Calculated properties

cubic TiSiO₄ in F4̄3m, substitutional Al on the Si site (Al_Si)
functional: r2SCAN with HSE06 band edges
remark: further charges may be stable
ZPL (e⁻ capture at q = 0): 4.10 eV
Franck–Condon shift for electron capture at charge 0: 1.07 eV
average phonon energy for electron capture in charge state 0: 90 meV
Huang–Rhys factor (lower bound) for electron capture in the 0 charge state: 11.9
classical barrier for electron capture by multiphonon emission at a center of charge 0: 2.13 eV
photoluminescence peak energy for radiative recombination of a conduction-band electron with the defect in charge state 0: 3.03 eV

monoclinic Ca₂SiF₈ in C2/m, (110) slab, F termination above F and Si and, on the other side, F termination above Ca
functional: r2SCAN meta-GGA
mean specific surface energy: 0.62 J m-2
mean direction-averaged surface stress (tensile positive): 0.0 N/m